Computed values

| Compound | Case | Method | Remark | Transition level below conduction band (+2/0) [eV] | Transition level above valence band (+2/0) [eV] |
|---|---|---|---|---|---|
| self-trapped holes (a peroxide at charge +2) in amorphous InGaZnO4 | mean over sites at the top of the valence band | hybrid DFT (HSE06) | a learned potential made the glass; not checked against measurements, and a related check on crystals missed | 1.69 | 0.80 |